Q: What does r2SCAN meta-GGA give for Li2Nb2Se3S (11-20) [P3m1] (8.6 Å thick film)?
A: The surface energy per unit area is 1.28 J m⁻².

Task: estimate the SevenNet-l3i5 (machine-learned potential) result for Hf4AuSnN2 (11-20) [P-6m2] (4.8 Å thick film).
Answer: surface energy per unit area 1.23 J m⁻²

Task: estimate the r²SCAN+D3(BJ)-ATM result for Rh2AgGa2 (100) [P4/mbm] (10.6 Å thick film).
Answer: surface energy per unit area 2.01 J m⁻²

Task: estimate the HSE06 hybrid DFT result for Co2ZrGe2 (100) [I4/mmm] (7.5 Å thick film) (remark: doubtful: it includes the strain energy of another functional's geometry).
Answer: surface energy per unit area 2.41 J m⁻²

Q: What does r²SCAN+rVV10 give for HfPdAgIn (110) [F-43m] (4.7 Å thick film)?
A: The surface energy per unit area is 1.49 J m⁻².

Q: What does DFT (PBEsol) give for CaZnPH (11-20) [R-3m] (4.0 Å thick film)?
A: The surface energy per unit area is 0.75 J m⁻².

Q: What does r2SCAN meta-GGA give for Hf3ZrC2Sn2 (11-20) [P3m1] (6.6 Å thick film)?
A: The surface energy per unit area is 2.13 J m⁻².

Q: What does SevenNet-0 (machine-learned potential) give for FeCo4Al5 (110) [P4/mmm] (4.0 Å thick film)?
A: The surface energy per unit area is 2.18 J m⁻².

Task: estimate the rVV10+SOC result for Pt2Au (0001) [P-3m1] (13.9 Å thick film).
Answer: surface energy per unit area 1.66 J m⁻²

Task: estimate the DFT (PBEsol) result for In4GaP2As3 (100) [C2] (18.7 Å thick film).
Answer: surface energy per unit area 0.85 J m⁻²

Task: estimate the SevenNet-l3i5 (machine-learned potential) result for the (010) surface of Cs2PdAuO4 [Amm2] (5.2 Å film).
Answer: surface energy per unit area 0.13 J m⁻²

Q: What does SevenNet-l3i5 (machine-learned potential) give for Al4GaP3As2 (010) [Cm] (3.9 Å thick film)?
A: The surface energy per unit area is 0.65 J m⁻².

Q: What does r²SCAN+rVV10 give for the (001) surface of HfPtGe [Pnma] (11.5 Å film)?
A: The surface energy per unit area is 2.44 J m⁻².

Task: estimate the HSE06 hybrid DFT result for RaAs2O6 (10-11) [P-31m] (10.4 Å thick film).
Answer: surface energy per unit area 0.50 J m⁻²

Q: What does HSE06 hybrid DFT give for Ni2CuAl4 (11-20) [R3m] (6.9 Å thick film) (remark: doubtful: it includes the strain energy of another functional's geometry)?
A: The surface energy per unit area is 1.40 J m⁻².

Task: estimate the PET-MAD-S 1.6 (machine-learned potential) result for Na2HgF4 (010) [C2/m] (5.1 Å thick film).
Answer: surface energy per unit area 0.51 J m⁻²

Q: What does DFT (PBEsol) give for Ir2Rh7 (11-20) [P-31m] (4.6 Å thick film)?
A: The surface energy per unit area is 2.87 J m⁻².

Q: What does HSE06 hybrid DFT give for monoclinic RhBi2 (001) (12.3 Å thick film) (remark: doubtful: it includes the strain energy of another functional's geometry)?
A: The surface energy per unit area is 0.78 J m⁻².

Q: What does TM give for FeCoZn (110) [I4mm] (10.1 Å thick film) (remark: doubtful: it includes the strain energy of another functional's geometry)?
A: The surface energy per unit area is 2.23 J m⁻².

Task: estimate the DFT (PBEsol) result for Mg3Ir2RhGa3 (10-10) [P-62m] (18.8 Å thick film).
Answer: surface energy per unit area 1.69 J m⁻²

Q: What does rev-vdW-DF2 give for Sr2HfS4 (100) [Pbam] (18.2 Å thick film) (remark: doubtful: it includes the strain energy of another functional's geometry)?
A: The surface energy per unit area is 1.02 J m⁻².

Q: What does optB86b-vdW give for the (010) surface of Pb3S2Se [C2/c] (6.3 Å film) (remark: doubtful: it includes the strain energy of another functional's geometry)?
A: The surface energy per unit area is 0.73 J m⁻².

Task: estimate the vdW-DF3-opt1 result for CoNiAs (110) [F-43m] (7.6 Å thick film) (remark: doubtful: it includes the strain energy of another functional's geometry).
Answer: surface energy per unit area 1.63 J m⁻²

Task: estimate the TM result for MgNiSi (010) [Pnma] (7.9 Å thick film) (remark: doubtful: it includes the strain energy of another functional's geometry).
Answer: surface energy per unit area 1.74 J m⁻²